Calculated properties

r2SCAN meta-GGA predicts that CaPdAu2Ga4 (R-3m, rhombohedral) has a volume of 19.4 Å³/atom.

r2SCAN meta-GGA gives LaRhIrAl5 (Imm2, orthorhombic) an electrons per atom (filled shells, La 5d) of 2.1, a band centre from the Fermi level (filled shells, La 5d) of -2.32 eV, an electrons per atom (filled shells, La 4f) of 0.2, a band centre from the Fermi level (filled shells, La 4f) of -1.54 eV, an electrons per atom (filled shells, Rh 4d) of 8.5 and a band centre from the Fermi level (filled shells, Rh 4d) of -3.05 eV.